DFT results

DD-RSH-CAM + a hydrogenic model with r²SCAN's band mass gives interstitial Na in ordered Mg0.25Zn0.75Se (space group P-43m, no. 215) (alloy with an ordered atomic arrangement) (remark: a lower state may be missing; this method missed its lab check) a donor level (+/0) above E_v of 3.34 eV and a donor level (+/0) below E_c of 0.03 eV.

HSE06//r²SCAN+rVV10 gives the reaction HCl(g) → HCl(surface, split or whole) on rearranged form of amorphous SiO2 with free OH, after adsorbing 0.7 HCl per nm² (1.45 nm² cell) (remark: not checked against measurements; a rebuilt layer, which a real surface needn't reach; its edge-sharing tetrahedra may be unusually reactive; one patch of a glass that a learned potential made) a ΔE_r averaged over coverage from 0 to this value of -2.00 eV.

HISS + one-dimensional multiphonon theory with HSE06 coupling predicts that a defect pair of interstitial Li and a substitutional Au atom in diamond cubic Si (space group Fd-3m, no. 227) (M_tot = 2 μ_B at q = 0, M_tot = 1 μ_B at q = -1) (remark: the spin is unsure; the carrier changes its orbital on the way; from an extrapolated curve; such values missed their lab check badly, and real capture can be far faster) has a direct multiphonon-emission cross section for conduction-band electron capture at 300 K, q = 0 of 3.1e-20 cm².

hybrid DFT (HSE06) gives a Re atom occupying an Al lattice site in alpha-Al2O3 (space group R-3c, no. 167) (charge +2, spin 1, about C1 symmetry, nucleus: Al with 6 O at 1.81 to 2.05 Å, 2.9 Å from the atom with the most spin) (remark: the isotropic part lacks core polarization) an aluminum-27 A-tensor principal value closest to zero of 7.67 MHz, an intermediate-magnitude principal value of the ²⁷Al hyperfine tensor of 7.85 MHz and a principal ²⁷Al hyperfine coupling of largest magnitude of 10.6 MHz.

DFT (r2SCAN) gives an O atom occupying a N lattice site in w-AlN (M_tot = 0 μ_B at q = +1, M_tot = 1 μ_B at q = 0) (remark: one charge is never the lowest (negative U); such energies were too low in their lab check) a vertical optical ionization energy, electron to the conduction band, initial charge state 0 of 1.80 eV and a vertical emission energy for radiative capture of a hole by the defect in charge state 0 of 3.11 eV.

hybrid DFT (HSE06) predicts that a Si dangling bond (backed by two N and one O) with added O near the interface of Si2N2O on Si(001) (distance from interface 2 into the amorphous Si2N2O: 3.4 Å) (remark: one site in one model; the site was built around H, so may be tight; a lower structure may be missing; the passivant also bonds to other atoms; not checked against measurements) has a binding energy of O relative to a free O atom (positive if bound), charge state -1 before and after binding of 7.77 eV, an oxygen binding energy referenced to the free atom for a Fermi level at the silicon valence band edge (positive when bound) of 4.52 eV, an energy gained on binding a free oxygen atom when the Fermi level lies at silicon mid-gap of 5.65 eV and a binding energy E_b with respect to a free O atom (E_F at the Si CBM, E_b > 0 if bound) of 6.78 eV.

PBEsol on rescaled r²SCAN geometries predicts that a free-standing 0.79 nm diameter [10-10] nanowire of Al3Ir (space group P63/mmc) (24 atoms per repeat, as Al18Ir6, 300 K, current along the wire) (remark: not checked against measurements) has a ballistic conductance at -0.2 eV relative to the Fermi level of 3.71 G₀, a ballistic conductance at -0.1 eV relative to the Fermi level of 4.08 G₀, a ballistic conductance at +0.1 eV relative to the Fermi level of 2.52 G₀ and a ballistic conductance at +0.2 eV relative to the Fermi level of 2.04 G₀.

DFT (r2SCAN) predicts that a defect pair of interstitial F and a Mg atom occupying a Zn lattice site in InGaZnO4 (space group P2/m, no. 10) (ordered cation arrangement, net magnetization 1 μB (q = 0), 0 μB (q = -1)) (remark: the same atoms are lower as another defect; this method missed its lab check) has an acceptor level (0/-) above E_v of 0.17 eV and an acceptor level (0/-) below E_c of 1.62 eV.

r²SCAN on HSE06 geometries gives a defect pair of an O interstitial and a Zr atom occupying a Hf lattice site in monoclinic HfO2 (charge +1, spin 1/2, about C1 symmetry, nucleus: O with 2 Hf at 2.06 to 2.13 Å, 1 Zr at 2.10 Å and 1 O at 2.20 Å, 2.2 Å from the atom with the most spin) (remark: this charge is never the stable one; in a test radical the isotropic part was over 25% off the all-electron value) a ¹⁷O A_iso of -40.3 MHz and an anisotropic part b of the ¹⁷O hyperfine interaction (A∥ = a_iso + 2b) of -34.1 MHz.

r²SCAN+rVV10 predicts that a substrate-free film of 7 cation layers cut parallel to (0001) from a wurtzite-type AlN crystal (P63mc) (2×2 cell, 3 OH⁻ on the positive face and 3 H⁺ on the negative face, 1 Y substituting Al per 33 Å² cell, dopants in the outermost cation layer of the positive face) (remark: not checked against measurements; includes a lasting rearrangement of the host) has a mean change on doping in the bond vectors of cation layer 7, counted from the polarization's positive face of 0.00 angstrom.

r²SCAN molecular dynamics predicts that the recoil ejection of RuO from the surface of initially bare Ru(0001), then modified (added O: 11.9 per nm²) (kick along the outward normal to the group RuO as a whole with ligands that it shared with its neighbours, which has 9 Ru-Ru, 2 Ru-O and 2 O-Ru bonds to the surface and whose Ru lies 1.20 Å below the highest atom, 0.76 nm² cell at 0 K) (remark: not checked against measurements) has an estimated final outward KE of ejected Ru following a recoil of 10.65 eV of 0.08 eV, an estimated final outward KE of ejected Ru following a recoil of 11.24 eV of 0.38 eV and an outward E_kin of RuO after escape (estimate for 14.36 eV recoil) of 3.75 eV.

hybrid DFT (HSE06) gives Li on Ga's site next to N on O's site in β-Ga2O3 (space group C2/m) (charge +2, spin 1/2, on the Ga site with 4 O at a mean 1.84 Å and the O site with 3 Ga at a mean 1.87 Å, about C1 symmetry, nucleus: N with 2 O at 1.33 to 1.34 Å, 1 Ga at 2.06 Å and 1 Li at 2.15 Å, part of the defect and with the most spin) an isotropic ¹⁴N hfcc of 44.3 MHz, an axial part b of the ¹⁴N hyperfine interaction (A∥ = a_iso + 2b) of 34.6 MHz, a ¹⁴N quadrupole coupling constant e²qQ/h of 4.41 MHz, a quadrupole asymmetry parameter of 0.62, an atomic spin population (Voronoi partitioning) of 0.564 electrons and a site-projected net spin of s character (PAW sphere) of 0.022 electrons.